Calculated properties

Task: estimate the DFT-r2SCAN result for lead replacing silver (PbAg) (site 1 of 3) in Ag2SnTe3 (Fdd2, No. 43) (1 in every 8 substituted).
Answer: lattice constant a 9.175 Å, lattice constant b 28.31 Å, lattice constant c 12.88 Å, mean distance from the doped site to its 4 nearest neighbours 3.160 Å and change in volume per atom 3.748 %